According to HSEsol, the (101) surface of Y5PdIn4 (P4/mmm) (6.9 Å film) has a density of states within about 0.2 eV of the Fermi energy of 0.562 states/eV per atom. According to DFT-HSE06, TaTi$_2$Si$_3$(100) (#10) (8.4 Å thick film) has a calculated electronic band gap of 0.00 eV. According to r2SCAN+rVV10, a neutral Te-on-S antisite (site 4 of 4) in WSTe (Cm) (24-atom cell, from the pure elements) has an E$_{form}$ of 1.20 eV. At the DFT-HSE06 level, a thin film exposing the (11$\bar{2}$0) face of Y$_2$PtAs$_2$ (around 8 Å in thickness, indices relative to the ordered structure's axes, outermost Pt exchanged for Ag) shows a work function φ of 3.53 eV. At the DFT-HSE06 level, the (100) surface of CdZn4Se4Te (Imm2) (8.2 Å film) shows a mean nearest-neighbor separation of 2.461 angstrom, a height difference between the highest and lowest nuclei in the film of 7.142 angstrom and a min. internuclear distance of 2.407 angstrom. At the DFT-r2SCAN level, V$_2$MoSi(110) (#40) (5.8 Å thick film) shows a surface energy σ of 2.88 J m-2. According to DFT-r2SCAN, Nb$_3$VO$_8$ (#6) has a calculated electronic band gap of 0.00 eV. According to DFT-r2SCAN, an isolated sheet of LiAlP$_2$S$_6$ (#15) (2 ML) has an electron affinity χ of 3.46 eV.